Calculated properties

compound & space group & system & theory & remark & E_form [eV] \\
\hline
chalcopyrite MgSiP2 & I-42d & neutral Mg vacancy, 32-atom cell, from the pure elements & PET-OMat-S (machine-learned potential) & - & 3.36 \\
HfSnGe2O8 & C2 & neutral Ge vacancy (site 1 of 2), 24-atom cell, from the pure elements & MACE-MPA-0 (machine-learned potential) & - & 10.44 \\
Sr2Sc2CAs2 & P-6m2 & neutral Sr vacancy, 28-atom cell, from the pure elements & PET-MAD-S 1.6 (machine-learned potential) & - & 1.99 \\
W2Mo2S5Se3 & P3m1 & neutral vacant S site (VS) (site 5 of 5), 36 atoms per supercell, pure elements as reference & PBE+D3(BJ) & - & 3.59 \\
Al5Sb4Bi & I-4m2 & neutral Bi self-interstitial (Bi_i), 50 atoms per supercell, pure elements as reference & PBE & - & 2.97 \\
LiAgTa2O6 & R3 & neutral Ta vacancy (site 1 of 2), 40-atom cell, from the pure elements & PBEsol & - & 12.77 \\
Al2AsBi & P3m1 & neutral antisite As on the Al sublattice (AsAl) (next to 1 As and 3 Bi), 36 atoms per supercell, pure elements as reference & PBE+D3(BJ) & doubtful: it includes the strain energy of another functional's geometry & 1.08 \\
In6PAs3Sb2 & P3m1 & neutral As self-interstitial (As_i), 36 atoms per supercell, pure elements as reference & PBE & doubtful & 0.26 \\